DFT results

| formula | system | method | remark | result |
|---|---|---|---|---|
| gas-phase protolysis Pt(MeCp)(CH3)3 + H2O2 → Pt(MeCp)(CH3)2(OOH) + CH4 | - | PW6B95-D3(BJ)//ωB97X-D3(BJ) | the same calculation in ωB97M-V missed its lab check on activation energies | enthalpic barrier at 298 K from infinitely separated reactants along the singlet reaction path 162.4 kJ mol⁻¹ |
| hydroxylated hexagonal La2O3(0001), with 10.0 OH per nm² | etch step *La + *OH + HBr(g) → *La-Br + H2O(g) (HBr turning OH into H2O), 1.20 nm² cell | HSE06-D3(BJ)//r²SCAN+rVV10 | not checked against measurements; a better way to the gas may need less; a higher saddle may lie on the way; a lower path may exist; the saddle covers only a later part of the step; the saddle may be that of another motion; the surface has many forms, and lower ones may exist; the surface is metastable, as it has a lower form | E_a,overall (largest rise from any state to a later one, incl. desorption) 0.93 eV |
| HCHO adsorbed on W(110) | - | rev-vdW-DF2 | - | adsorption zero-point energy difference, adsorbed minus free state 0.04 eV; sum of net atomic Bader charges over the adsorbate -1.03 e; ΔΦ (after minus before adsorption) at one adsorbate per 1.14 nm² -0.25 eV; highest harmonic vibrational frequency of the adsorbate 2956 cm⁻¹ |
| cluster of 5 Ru atoms on Ir(111) | unreacted with the surface | DFT-PBEsol | the same calculation in r2SCAN+rVV10 missed its lab check | energy of the heaped or upright form less the flat-lying form 0.49 eV |
| amorphous HfO2 with 6.7 OH/nm² | reaction O-H* + HfCp(NMe2)3 → O-Hf(C5H5)(NMe2)2* + HNMe2 (HfCp(NMe2)3 = (cyclopentadienyl)tris(dimethylamido)hafnium) at a full inhibitor layer of trimethoxy(propyl)silane (bound by Si(nPr)(OMe)3 + H* → SiC5H13O2* + CH4O; 2.5 per nm²), 1.19 nm² cell, gas at 10 Pa | transition-state theory on r²SCAN+rVV10 | not checked against measurements; from a constrained structure, not a true saddle; one patch of a glass that a learned potential made; with estimated vibrations | log10(A / s⁻¹) for the reaction from the adsorbed state at 250 °C 8.1; log10 k_fwd (k_fwd in s⁻¹, adsorbed reactant) at 250 °C -30.6 |
| InGaZnO4 in the amorphous phase | In atom (bonded to 5 O; 2.22 Å from the defect) at an O vacancy (charge +2; the missing O was bonded to 1 In and 3 Zn; nearest metals Zn at 2.0 Å, In at 2.2 Å, Zn at 2.4 Å, Zn at 2.7 Å and Zn at 3.3 Å) | DFT (r2SCAN) | not checked against measurements; a learned potential made the glass; includes a lasting rearrangement of the glass; without the cell's charged background, about 0.2 eV higher per unit of positive charge; with the core hole its sign may differ | initial-state ΔBE(In 1s) vs. the In mean in the defect-free film 0.22 eV; In 1s binding energy shift without final-state effects, relative to the same atom in the absence of the defect 0.30 eV |
| monocation [Ga(NO3)(OH)(H2O)4]⁺ in water solution | octahedral, singlet, ligand bound by 1 O; ligand, in any protonation state: nitrate | ωB97M-V/SMD//B3LYP-D4 with no outer waters | - | energy of the highest occupied molecular orbital -10.935 eV; ε_LUMO (orbital may be diffuse) 0.318 eV; solvation energy from a continuum solvent model -397.3 kJ mol⁻¹; dipole moment in the center-of-mass frame 10.05 D |
| gas-phase reaction WCl3(OH)3 → WCl3(OH)2 + OH | - | a collision-limit estimate on ωB97M-V//PBE0-D3(BJ) | not checked against measurements | maximum possible log10 k∞ at 200 °C, k∞ in s⁻¹ -11.9; maximum possible log10 k∞ at 300 °C, k∞ in s⁻¹ -6.6; maximum possible log10 k∞ at 400 °C, k∞ in s⁻¹ -2.9 |